DFT results

InAlN2 (space group Pmn21), neutral In-on-Al antisite (site 2 of 2), 32-atom cell, from the pure elements by r2SCAN+D4 -> defect formation energy 3.03 eV
Mg3PdCu (space group Cmcm), neutral Mg vacancy (site 3 of 3), 30-atom cell, from the pure elements by r²SCAN -> defect formation energy 1.61 eV
Ag3Zn3In (space group P6_3/m), neutral antisite In on the Zn sublattice (InZn), pure-element reservoirs, 28-atom supercell by r²SCAN -> defect formation energy 0.30 eV
HfTi4Se8Te2 (space group P-3m1), neutral Ti self-interstitial (Ti(i)), pure-element reservoirs, 45-atom supercell by rev-vdW-DF2 (remark: doubtful: it includes the strain energy of another functional's geometry) -> defect formation energy -0.84 eV